Calculations on lithium terbium tungsten oxide (LiTbW2O8) [P2/c] with r²SCAN yield an electron DOS effective mass of 5.7 m_e, a conduction-band effective DOS at room temperature of 3.4e+20 cm^-3, a spacing of the two lowest CBs of 0.00 eV, a hole effective mass of 3.6 m_e, a valence-band density-of-states effective mass of 4.2 m_e and an effective density of states for holes at room temperature of 2.2e+20 cm^-3.
Calculations on SrBeAsH [P3m1] with r²SCAN yield an electron DOS effective mass of 1.6 m_e, a conduction-band effective DOS at room temperature of 5.3e+19 cm^-3, a spacing of the two lowest CBs of 1.53 eV, a hole effective mass of 0.82 m_e, a valence-band density-of-states effective mass of 1.1 m_e and an effective density of states for holes at room temperature of 3.1e+19 cm^-3.
Calculations on cesium silver hafnium sulfide (CsAg3HfS4) [P-43m] with r2SCAN+rVV10 yield an electron DOS effective mass of 0.34 m_e, a conduction-band effective DOS at room temperature of 5e+18 cm^-3, a spacing of the two lowest CBs of 1.45 eV, a hole effective mass of 0.98 m_e, a valence-band density-of-states effective mass of 2.4 m_e and an effective density of states for holes at room temperature of 9.5e+19 cm^-3.
With r²SCAN, we obtain for Sr3W5N12 [Ia-3d] an electron DOS effective mass of 0.88 m_e, a conduction-band effective DOS at room temperature of 2.1e+19 cm^-3, a spacing of the two lowest CBs of 0.00 eV, a hole effective mass of 2.5 m_e, a valence-band density-of-states effective mass of 7.1 m_e and an effective density of states for holes at room temperature of 4.8e+20 cm^-3.
Calculations on Cs4LiPu3O12 [Fmm2] with r²SCAN yield an electron DOS effective mass of 7.2 m_e, a conduction-band effective DOS at room temperature of 4.9e+20 cm^-3, an E(next same-spin CB) − E(lowest CB) of 0.00 eV, a valence-band density-of-states effective mass of 15 m_e, an effective density of states for holes at room temperature of 1.5e+21 cm^-3 and a ΔE to next VB (same spin) of 0.03 eV.
With r2SCAN+rVV10, we obtain for potassium promethium chloride (K3PmCl6) [P21/c] an electron DOS effective mass of 17 m_e, a conduction-band effective DOS at room temperature of 1.7e+21 cm^-3, a spacing of the two lowest CBs of 0.00 eV, a hole effective mass of 17 m_e, a valence-band density-of-states effective mass of 20 m_e and an effective density of states for holes at room temperature of 2.3e+21 cm^-3.
With r2SCAN+rVV10, we obtain for Ba2Sb2S5 [Ima2] an electron DOS effective mass of 0.66 m_e, a conduction-band effective DOS at room temperature of 1.3e+19 cm^-3, a spacing of the two lowest CBs of 0.01 eV, a hole effective mass of 0.21 m_e, a valence-band density-of-states effective mass of 0.20 m_e and an effective density of states for holes at room temperature of 2.2e+18 cm^-3.
Calculations on CeCmBr6 [Amm2] with r2SCAN+rVV10 yield an electron DOS effective mass of 25 m_e, a conduction-band effective DOS at room temperature of 3.1e+21 cm^-3, an E(next same-spin CB) − E(lowest CB) of 0.03 eV, a valence-band density-of-states effective mass of 21 m_e, an effective density of states for holes at room temperature of 2.4e+21 cm^-3 and a ΔE to next VB (same spin) of 1.22 eV.
Calculations on hexagonal FeScO3 with r2SCAN+U yield an electron DOS effective mass of 19 m_e, a conduction-band effective DOS at room temperature of 2.1e+21 cm^-3, an E(next same-spin CB) − E(lowest CB) of 0.00 eV, a hole effective mass of 3.0 m_e, a valence-band density-of-states effective mass of 8.8 m_e and an effective density of states for holes at room temperature of 6.6e+20 cm^-3.
With r²SCAN, we obtain for sodium magnesium beryllium fluoride (NaMgBeF5) [C2/c] an electron DOS effective mass of 0.59 m_e, a conduction-band effective DOS at room temperature of 1.1e+19 cm^-3, a spacing of the two lowest CBs of 3.33 eV, a hole effective mass of 16 m_e, a valence-band density-of-states effective mass of 23 m_e and an effective density of states for holes at room temperature of 2.7e+21 cm^-3.
Calculations on orthorhombic potassium cyanide [Pmmn] with r²SCAN yield an electron DOS effective mass of 1.5 m_e, a conduction-band effective DOS at room temperature of 4.8e+19 cm^-3, a spacing of the two lowest CBs of 0.95 eV, a hole effective mass of 4.0 m_e, a valence-band density-of-states effective mass of 3.9 m_e and an effective density of states for holes at room temperature of 2e+20 cm^-3.
Calculations on samarium bismuth titanium oxide (Sm2Bi2Ti3O12) [I4/mmm] with r²SCAN yield an electron DOS effective mass of 1.1 m_e, a conduction-band effective DOS at room temperature of 3e+19 cm^-3, a spacing of the two lowest CBs of 0.07 eV, a hole effective mass of 2.3 m_e, a valence-band density-of-states effective mass of 3.6 m_e and an effective density of states for holes at room temperature of 1.7e+20 cm^-3.
Calculations on CaZrSiO5 [C2/c] with r²SCAN yield an electron DOS effective mass of 1.3 m_e, a conduction-band effective DOS at room temperature of 3.8e+19 cm^-3, a spacing of the two lowest CBs of 0.40 eV, a hole effective mass of 1.6 m_e, a valence-band density-of-states effective mass of 8.5 m_e and an effective density of states for holes at room temperature of 6.3e+20 cm^-3.
With r2SCAN+U, we obtain for Mg4NiO5 [C2/m] an electron DOS effective mass of 8.0 m_e, a conduction-band effective DOS at room temperature of 5.7e+20 cm^-3, an E(next same-spin CB) − E(lowest CB) of 0.02 eV, an opposite-spin CB edge relative to the overall CB minimum of 0.62 eV, a hole effective mass of 2.2 m_e and a valence-band density-of-states effective mass of 2.9 m_e.
With r²SCAN, we obtain for silver(I) tellurate (Ag2TeO4) [C2/c] an electron DOS effective mass of 0.35 m_e, a conduction-band effective DOS at room temperature of 5.2e+18 cm^-3, a spacing of the two lowest CBs of 0.95 eV, a hole effective mass of 5.3 m_e, a valence-band density-of-states effective mass of 9.0 m_e and an effective density of states for holes at room temperature of 6.8e+20 cm^-3.
Calculations on cobalt vanadium oxide (CoV3O8) [Iba2] with r2SCAN+U yield an electron DOS effective mass of 4.4 m_e, a conduction-band effective DOS at room temperature of 2.3e+20 cm^-3, an E(next same-spin CB) − E(lowest CB) of 0.04 eV, a hole effective mass of 12 m_e, a valence-band density-of-states effective mass of 11 m_e and an effective density of states for holes at room temperature of 8.9e+20 cm^-3.